Computed values

HISS run on an O vacancy with added 2 H near the interface of amorphous Hf0.5Zr0.5O2 on amorphous SiO2, 1.2 Å into the amorphous Hf0.5Zr0.5O2 from interface 1 (remark: one site in one model; a nearby site is lower; a lower state of another sort isn't counted; a lower structure may be missing; not checked against measurements) finished: total binding energy with respect to 2 isolated H atoms (positive = stable), with the charge state held at +2 = 5.03 eV
HSE06 run on O vacancy decorated with 2 H near the interface of Al2O3 on an Ga-terminated GaAs(001) substrate, 0.1 Å into the amorphous Al2O3 from interface 1, the upper cation-terminated (001) face of GaAs against Al2O3 (remark: one site in one model; not checked against measurements) finished: total binding energy with respect to 2 isolated H atoms (positive = stable), with the charge state held at -1 = 4.59 eV
r²SCAN run on N vacancy decorated with 2 H atoms in the interfacial region of Al2O3 on GaN(0001), 6.2 Å into the GaN from interface 2, the N face, (000-1), of GaN against Al2O3 (remark: one site in one model; the passivant doesn't stay bonded at the defect; not checked against measurements) finished: total binding energy with respect to 2 isolated H atoms (positive = stable), with the charge state held at +3 = 5.20 eV, E_b relative to 2 isolated H atoms (E_b > 0 if bound), E_F at the valence band maximum of GaN = 4.89 eV
HISS run on normal Ge–Ge bond plus 2 extra H atoms near the interface of GeO2 with Ge(001) (model 2), 0.0 Å into the Ge from interface 1 (remark: one site in one model; the passivant doesn't stay bonded at the defect; not checked against measurements) finished: energy to remove 2 H atoms to the free-atom limit, Fermi level at the top of the Ge valence band = 4.80 eV